1. Pb2SnCdSe4 in Pm: rSCAN calculated band gap 1.21 eV
2. In5Ga2As7 in R3m: LDA calculated band gap 0.00 eV
3. Ta4Ti3 in P6/mmm: r2SCAN calculated band gap 0.00 eV
4. Sc3InO6 in R-3: HSE06 calculated band gap 5.63 eV
5. Ga2AlBP4 in R3m, on the lattice of Ga2AlBAs4: r²SCAN0+SOC calculated band gap 2.18 eV
6. AgTaCl6 in R-3, at 1.5 GPa: PBEsol calculated band gap 1.77 eV
7. ordered Hg0.25Zn0.75S in Cm, at 2 GPa: MVS calculated band gap 2.43 eV
8. PbSiO4 in Cmmm: HISS calculated band gap 2.80 eV
9. graphite (C) in P63/mmc, +2% uniaxial strain along [1-100], other dimensions held: HISS calculated band gap 0.00 eV; vs lab value: unstrained C (graphite, P63/mmc): band gap 0.0 eV (0 K)
10. NbVSi in P4/nmm: PBEsol calculated band gap 0.00 eV
11. RhAu in I41/amd: HISS calculated band gap 0.00 eV
12. RhAl3S6 in R-3, +0.8% uniaxial strain along [0001]: DD-RSH-CAM calculated band gap 2.08 eV